Mg$_{3}$BN$_{3}$ (P4/mmm), +2.4% uniaxial strain along [110], other dimensions held; DFT-PBEsol; elastic strain energy 3.392 meV atom⁻¹; uniaxial stress (tension positive) 4.252 GPa
graphane (CH) (P-3m1); LDA (VWN); calculated E$_{g}$ (direct) 3.454 eV